HfGeO4 (I41/a) | GGA-PBEsol | self-trapped hole (STH) rms radius 2.11 angstrom | self-trapped hole (STH) stabilization energy obtained by solving the polaron equations 0.44 eV
K4Hf5O12 (P-3m1, No. 164) | GGA-PBEsol | self-trapped hole (STH) rms radius 1.97 angstrom | self-trapped hole (STH) stabilization energy obtained by solving the polaron equations 0.48 eV